First-principles data

Rh2AgSn [Fm-3m] / DFT-r2SCAN / unit-cell parameter a 6.332 Å / density ρ 11.31 g/cm^3 / mean nearest-neighbour (NN) spacing 2.742 Å
Sr2Ta2O7 (strontium pyrotantalate) [Cmcm], at 5 GPa / DFT-HSE06 / calculated minimum vertical band gap 4.445 eV; vs expt.: Sr2Ta2O7 (Cmcm) at ambient pressure: band gap 4.6 eV (powder)
In5Sb3Se3 [Pmm2] / DFT-HSE06 / mean atomic volume 34.5 Å³/atom
AuIrSe2 [R-3m] / DFT-HSE06 / mean atomic volume 22.2 Å³/atom
Mg6TiO8 [Fm-3m] / DD-RSH-CAM+SOC / calculated minimum vertical band gap 7.874 eV
Ba4SbTe2Br [I4/mmm] / MS1 (remark: doubtful) / average electron effective mass 0.40 m0
Tl2SiCl6 [Fm-3m] / PET-OMat-S (machine-learned potential) / polycrystalline longitudinal sound velocity 2.213 km/s / polycrystalline transverse sound velocity 1.153 km/s / elastic Debye temperature θ_D 127.5 K
Zn4Si3GeN8 [P1], at 6 GPa / DFT-PBEsol / mean atomic volume 10.2 Å³/atom